Computed values

## Cs4CdZnO4 [P21212]
r2SCAN meta-GGA results
density: 5.54 g/cm³
energy above competing phases: 30 meV/atom
cohesive energy: 2.97 eV/atom

## Cr2TcRu3Ge2 (chromium technetium ruthenium germanide) [Pmmm, #47]
DFT (PBEsol) results
density: 10.31 g/cm³
states at Fermi level: 0.73 per eV per atom

## LaAsS [Pnma]
r2SCAN meta-GGA results
density: 5.66 g/cm³
energy above competing phases: -90 meV/atom
cohesive energy: 5.15 eV/atom
states at Fermi level: 0.00 per eV per atom

## L12 PtAu3
r2SCAN+rVV10 results
density: 19.61 g/cm³
cohesive energy: 4.36 eV/atom
states at Fermi level: 0.404 per eV per atom

## Ba-Cu compound BaCu [P6/mmm, #191]
r2SCAN meta-GGA results
density: 4.52 g/cm³
cohesive energy: 2.98 eV/atom
states at Fermi level: 0.673 per eV per atom

## Ca-La-Pt compound Ca2LaPt [Pnma, #62]
DFT (PBE) results
density: 5.43 g/cm³
energy above competing phases: 33 meV/atom
cohesive energy: 3.99 eV/atom
states at Fermi level: 1.23 per eV per atom

## Li4O(OH)2 [I4/mmm, #139]
r2SCAN meta-GGA results
density: 1.72 g/cm³
energy above competing phases: 12 meV/atom
cohesive energy: 3.91 eV/atom

## ThRuGe2 (thorium ruthenium germanide) [P2_1/m, #11]
r2SCAN meta-GGA results
density: 9.91 g/cm³
energy above competing phases: 39 meV/atom
cohesive energy: 5.67 eV/atom
states at Fermi level: 0.27 per eV per atom